Calculated properties

r²SCAN predicts that Ta at the (11-23)[1-100] symmetric tilt grain boundary in hcp Ru (1.21 solute atoms per nm²) (remark: this method missed its lab check) has a segregation energy from its most stable site in bulk Ru (negative if bound) (most stable site) of -0.85 eV.